With DFT (PBEsol), we obtain for Ag2Cu2TiS4 (I-42m) a C33 of 108.0 GPa, a C44 of 21.16 GPa, a VRH Poisson's ratio of 0.340, a polycrystalline longitudinal sound velocity of 4.669 km s⁻¹, a transverse acoustic velocity vT in polycrystalline form of 2.298 km s⁻¹ and a Debye temperature (elastic) of 287.9 K.
With SevenNet-l3i5 (machine-learned potential), we obtain for tetragonal ScSb₂O₄Cl (No. 123) an enthalpy of formation of -1.96 eV atom⁻¹.
Calculations on MoTlOCl4 (C2) (+3% uniaxial strain along [001]) with r²SCAN+rVV10 yield a volume per atom of 23.7 A^3/atom.
Calculations on orthorhombic BaZnGa₂ (No. 63) with PET-OMAD-S (machine-learned potential) (remark: without LO-TO splitting) yield a highest-frequency Γ mode without LO–TO splitting of 195 cm^-1.